Simulation summary

compound & symmetry & system & functional & remark & result \\
\hline
cubic Zn$_{2}$Pd$_{6}$B & Fm-3m & (1 1 1) face, d$_{slab}$ = 9.1 Å & DFT-PBEsol & doubtful & density of states within about 0.2 eV of the Fermi energy 0.269 states/eV per atom \\
orthorhombic TiBr$_{2}$I & Amm2 & - & rVV10 & doubtful: the average over energy may be far from the value at the Fermi level itself, and can even change the other way & density of states within about 0.4 eV of the Fermi energy 0.878 states/eV per atom \\
tetragonal Co$_{5}$Mn & P4/mmm & (1 0 1) face, d$_{slab}$ = 4.7 Å & hybrid DFT (HSE06) & doubtful: it includes the strain energy of another functional's geometry & surface energy γ 1.60 J m-2 \\
orthorhombic ZnHgCd$_{2}$Te$_{4}$ & Amm2 & vanadium incorporated on the Zn sublattice, 1 out of 4 & r²SCAN+D3(BJ)-ATM & - & energy of substitution 0.75 eV \\